[optB88-vdW//rev-vdW-DF2] reaction Ir(CH2CHCHCH2)Cp(g) + 25/2 H2(g) → Ir(s) + 9 CH4(g) (remark: this method missed its lab check, putting depositions too far uphill): electronic contribution to the reaction energy = -11.40 eV, ΔG at 200 °C with each gas at 1 bar = -7.40 eV, ΔG at 300 °C with each gas at 1 bar = -6.96 eV, ΔG at 400 °C with each gas at 1 bar = -6.48 eV
[optB88-vdW//rev-vdW-DF2] layer of F(ads) on Si-terminated hex-MoSi2(10-11), surface cell area 1.07 nm² (remark: not checked against measurements): mean reaction energy per adsorbate for forming the adlayer from F2(g), at 0.9 nm⁻² = -4.00 eV
[PBE0-D3(BJ)/SMD//B3LYP-D4] acidic Si–C hydrolysis (cluster: Si(NH2)3-CH2SiH3, model for: SiCN, etchant: aq. H3O⁺), associative attack at 1 molar etchant, with 3 more water molecules included explicitly (remark: this method missed its lab check; the change with temperature is unreliable; probably overstates the barrier, as another protonated group would leave first): log10 of the Eyring rate constant per bond (s⁻¹) at 80 °C and 1 M etchant = -7.0, log10 of the Eyring rate constant per bond (s⁻¹) at 160 °C and 1 M etchant = -3.4
[HSE06 on r²SCAN geometries] non-crystalline In-Zn oxide of metal composition In:Zn = 5:1, O atom (bonded to 2 In and 2 Zn; 3.27 Å from the defect) at interstitial H (charge -1; as H on metal; nearest metals In at 1.9 Å, In at 2.0 Å, In at 2.2 Å, In at 3.2 Å and Zn at 3.3 Å) (remark: such values missed their lab check; a learned potential made the glass; usually not the lowest form at this charge): electric quadrupole coupling constant C_Q of the O-17 nucleus = -4.39 MHz
[binary-encounter-Bethe (BEB) theory on Hartree-Fock orbitals with an ωB97M-V threshold] gaseous CHClBr, name: bromochloromethyl radical (remark: not checked against measurements): σ_ion (total, electron impact, 10 eV) = 0.165 Å², σ_ion (total, electron impact, 12 eV) = 0.423 Å², σ_ion (total, electron impact, 15 eV) = 1.56 Å², σ_ion (total, electron impact, 20 eV) = 3.69 Å², σ_ion (total, electron impact, 30 eV) = 6.57 Å², σ_ion (total, electron impact, 50 eV) = 8.82 Å²
[HISS] Ga vacancy near the interface of amorphous HfO2 on amorphous InGa3Zn2O8, 3.0 angstroms inside the InGa3Zn2O8 (amorphous) from interface 1 (remark: one site in one model; the defect moves or rebonds away from this site; includes a wider rearrangement of the stack; the same calculation in HSE06 missed its lab check): +2/0 CTL referenced to the VBM of amorphous InGa3Zn2O8 = 1.58 eV
[LAK] BaGe3 [P63/mmc], r2SCAN structure: ballistic conductance per unit area across the (0001) plane = 0.666 ×10¹⁵ S/m², ballistic conductance per unit area across the (10-10) plane = 0.181 ×10¹⁵ S/m², ballistic conductance per unit area across the (11-20) plane = 0.187 ×10¹⁵ S/m², ballistic conductance per unit area across the (10-11) plane = 0.552 ×10¹⁵ S/m²
[HSE06 hybrid DFT] N on O's site in amorphous In-Zn oxide (In:Zn = 1:1), at an O site originally bonded to Zn at 1.87 Å, Zn at 1.95 Å, In at 2.03 Å (remark: a learned potential made the glass; not checked against measurements, and a related check on crystals missed; one site in one model): (−1/+1) level relative to the valence band maximum = 1.67 eV
[r²SCAN+rVV10] CF3COOH on the bare Cu2O(111) surface, coverage 0.81 per nm², reacted: split into C2O2F3 (on Cu) and H (on O), 1 O-H bond opened (remark: not checked against measurements; other products may be lower): E_ads for reactive adsorption from the gas phase (negative if exothermic) = -1.68 eV
[LAK on r²SCAN geometries] amorphous In-Ga-Zn oxide (In:Ga:Zn = 2:1:2), O atom (neighbours Zn at 2.00 Å (which has 4 O), Zn at 2.02 Å (4 O), In at 2.18 Å (5 O), In at 2.25 Å (6 O); 2.7 Å from the defect) at an O vacancy (charge 0; the missing O was bonded to 2 Ga and 1 Zn; nearest metals Ga at 1.4 Å, Ga at 1.7 Å, Zn at 2.0 Å, Zn at 3.0 Å and In at 3.2 Å) (remark: such values missed their lab check; a learned potential made the glass): electric quadrupole coupling constant C_Q of the O-17 nucleus = 2.45 MHz, electric field gradient asymmetry parameter = 0.41
[HSE06 ΔSCF on r²SCAN+rVV10 geometries] OH-terminated amorphous Al2O3 (7.2 OH nm⁻²), surface Al atom (bonded to 5 O, and to O of the adsorbate; 1.9 Å below the adsorbate-free surface's top heavy atom) beside intact adsorbed SiMe3(OMe), adsorbed at an areal density of 0.90/nm² (remark: its lab check passed, but had no case like this; one small patch, and a learned potential made the glass; the surface is metastable, as it has a lower form; its calibration, in a metal, may not carry over): Al 2p3/2 core-level binding energy (CLBE, from the surface's pre-adsorption vacuum level, aligned to one measured peak) = 79.91 eV
[r²SCAN + Landauer transport] antiphase boundary on (0 1 1) with displacement vector 1/2[1 0 0] in fluorite CoSi2 (remark: this method missed its lab check on pure metals' clean boundaries): specific resistance = 1.28 fΩ m², mean reflection coefficient for electrons = 50.5 %, area-normalised Landauer conductance, G/A = 0.3953 ×10¹⁵ S/m²
[optB88-vdW//r²SCAN+rVV10] bare W(110), H2O adsorbed on a full inhibitor layer of ethanol (bound by EtOH → C2H5O* + ½ H2; 6.7 per nm²), 1.48 nm² cell (remark: r2SCAN+rVV10 missed its lab check on layers' densities and losses; includes a rearrangement of the surface): adsorption energy for molecular (undissociated) adsorption, negative if favourable = -0.37 eV
[r²SCAN+rVV10] hydrogenated amorphous silicon carbide (a-SiC:H, 42 at.% H, Si40C44H60 cell), reaction Si-Si + NH3 → Si-NH2 + H-Si of one molecule with one Si-Si bond, at one 2.39 Å bond picked for a low transition state, with the attacked Si bonded to 2 C and 2 Si, and the leaving Si to 1 H, 2 C and 1 Si at angles of 98°, 116° and 116° to the bond (remark: barely checked against measurements; the glass is a bond-switching model; probably about 0.2 eV too low, to judge by coupled cluster on molecules): relative TS energy ΔETS (w.r.t. the gas-phase reactant and guest-free glass) = 1.43 eV, energy barrier relative to the most stable pre-reaction complex at the bond = 1.45 eV
[LAK ΔSCF on r²SCAN geometries] amorphous oxide with a metal composition of In:Ga:Zn = 10:1:1, O atom (neighbours In at 2.09 Å (which has 5 O), In at 2.13 Å (4 O), Zn at 2.17 Å (4 O), In at 2.39 Å (5 O); 1.39 Å from the defect) at an O vacancy (charge +2; the missing O was bonded to 4 In; nearest metals In at 2.1 Å, In at 2.4 Å, In at 2.6 Å, In at 2.6 Å and Zn at 3.4 Å) (remark: not checked against measurements; a learned potential made the glass; without the cell's charged background, about 0.2 eV higher per unit of positive charge): O 1s core-level binding energy shift relative to the O average in the defect-free film = 1.16 eV
[r²SCAN+rVV10] amorphous TiO2 surface with an OH density of 4.1 nm⁻², reaction C2H3O2* + H2O → AcOH + OH* at a full inhibitor layer of acetic acid (bound by AcOH + OH* → C2H3O2* + H2O; 4.1 per nm²), 1.46 nm² supercell (remark: one patch of a glass that a learned potential made): O–Ti bond length of the newly formed bond in the product = 2.15 Å